Crystal, Space group, System, Method, Remark, Result
AsP, P3m1, "sheet, 2 layers", HSE06+D3(BJ), doubtful, E_vac − E_CBM 4.53 eV
(010)-oriented NbRu3Ni2Al4 surface, "Amm2, No. 38", film thickness 6.3 Å, SevenNet-0 (machine-learned potential), -, E_surf 1.70 J/m2